Calculated properties

Q: What does r2SCAN+rVV10 give for PdSnI4 in C2/c, no. 15?
A: The nearest neighbours (Pd–I) is 2.63 Å and the nearest neighbours (Sn–I) is 3.05 Å.

Task: estimate the r2SCAN result for VNiPd2 in I4/mmm, no. 139.
Answer: nearest neighbours (Ni–Pd) 2.66 Å and nearest neighbours (V–Pd) 2.66 Å

Task: estimate the r2SCAN+rVV10 result for Ca5Sn3S11 in P-1, no. 2.
Answer: nearest neighbours (Sn–S) 2.34 Å and nearest neighbours (Ca–S) 2.73 Å

Q: What does r2SCAN+U give for LaFeF6 in Fm-3m?
A: The nearest neighbours (Fe–F) is 1.94 Å and the nearest neighbours (La–F) is 2.33 Å.

Task: estimate the r2SCAN+rVV10 result for C13H14BClN4O4 in P-1, no. 2.
Answer: nearest neighbours (H–O) 0.97 Å, nearest neighbours (H–N) 1.03 Å, nearest neighbours (C–H) 1.08 Å, nearest neighbours (C–O) 1.23 Å, nearest neighbours (C–N) 1.34 Å and nearest neighbours (B–O) 1.36 Å

Q: What does r2SCAN give for Au7GaGe2 in Cmmm, no. 65?
A: The nearest neighbours (Au–Ge) is 2.48 Å and the nearest neighbours (Au–Ga) is 2.69 Å.

Task: estimate the r2SCAN result for Ba3Sn11 in Immm.
Answer: nearest neighbours (Sn–Sn) 3.00 Å and nearest neighbours (Ba–Sn) 3.67 Å

Task: estimate the r2SCAN+rVV10 result for RbTlGeOSeS in C2/m, no. 12.
Answer: nearest neighbours (Ge–O) 1.84 Å, nearest neighbours (Ge–S) 2.17 Å, nearest neighbours (Ge–Se) 2.29 Å, nearest neighbours (Tl–S) 2.88 Å and nearest neighbours (Rb–O) 3.05 Å

Task: estimate the r2SCAN result for Pt3P2 in C2/c, no. 15.
Answer: nearest neighbours (Pt–P) 2.30 Å

Task: estimate the r2SCAN+rVV10 result for ZrI2Br in Cmcm.
Answer: nearest neighbours (Zr–Br) 2.70 Å and nearest neighbours (Zr–I) 2.91 Å

Q: What does r2SCAN+rVV10 give for Ba2YAlS5 in Cmc2_1, no. 36?
A: The nearest neighbours (Al–S) is 2.20 Å, the nearest neighbours (Y–S) is 2.62 Å and the nearest neighbours (Ba–S) is 3.10 Å.

Q: What does r2SCAN give for Na2CuMgCl5 in Cmc2_1, no. 36?
A: The nearest neighbours (Cu–Cl) is 2.22 Å, the nearest neighbours (Mg–Cl) is 2.46 Å and the nearest neighbours (Na–Cl) is 2.78 Å.

Q: What does r2SCAN+rVV10 give for Ra2ThS6 in P4_2/nmc, no. 137?
A: The nearest neighbours (S–S) is 2.09 Å, the nearest neighbours (Th–S) is 2.81 Å and the nearest neighbours (Ra–S) is 3.33 Å.

Q: What does r2SCAN give for Mg2Ag5 in C2/c, no. 15?
A: The nearest neighbours (Mg–Ag) is 2.83 Å and the nearest neighbours (Ag–Ag) is 2.88 Å.

Q: What does r2SCAN give for Ta4Nb4Ru in I4/mmm?
A: The nearest neighbours (Ta–Ru) is 2.78 Å and the nearest neighbours (Ta–Nb) is 2.82 Å.

Q: What does r2SCAN give for HoCo2Ge2 in I4/mmm, no. 139?
A: The nearest neighbours (Co–Ge) is 2.32 Å and the nearest neighbours (Ho–Ge) is 3.09 Å.

Q: What does r2SCAN give for TbGa2 in P6/mmm, no. 191?
A: The nearest neighbours (Ga–Ga) is 2.41 Å and the nearest neighbours (Tb–Ga) is 3.18 Å.

Task: estimate the r2SCAN result for Fe3RhIr6 in P21/m.
Answer: nearest neighbours (Fe–Ir) 2.60 Å, nearest neighbours (Ir–Ir) 2.67 Å and nearest neighbours (Rh–Rh) 2.68 Å

Task: estimate the r2SCAN result for Y2Rh4Ga5 in Fmmm, no. 69.
Answer: nearest neighbours (Rh–Ga) 2.48 Å and nearest neighbours (Y–Rh) 3.07 Å

Task: estimate the r2SCAN result for Ba2Gd2Si4O13 in C2/c, no. 15.
Answer: nearest neighbours (Si–O) 1.59 Å, nearest neighbours (Gd–O) 2.29 Å and nearest neighbours (Ba–O) 2.67 Å

Task: estimate the r2SCAN result for RbTlCaF4 in I4mm, no. 107.
Answer: nearest neighbours (Ca–F) 2.21 Å, nearest neighbours (Tl–F) 2.54 Å and nearest neighbours (Rb–F) 2.69 Å

Task: estimate the r2SCAN result for NbWCo in Fddd, no. 70.
Answer: nearest neighbours (Co–Co) 2.43 Å, nearest neighbours (Nb–Co) 2.55 Å and nearest neighbours (W–Co) 2.55 Å

Q: What does r2SCAN give for BaCoRhAs2 in I-4m2, no. 119?
A: The nearest neighbours (Co–As) is 2.40 Å, the nearest neighbours (Rh–As) is 2.40 Å and the nearest neighbours (Ba–As) is 3.45 Å.

Task: estimate the r2SCAN result for YZrAu2 in Amm2.
Answer: nearest neighbours (Y–Au) 2.90 Å and nearest neighbours (Zr–Au) 2.93 Å